Computed values

crystal  system  functional  bond length H-N (at the defect) [Å]
gallium mononitride  Zn-H pair (Zn_Ga–Hᵢ), C3v-symmetric defect, net charge 0  HSE06 at r2SCAN's lattice  1.007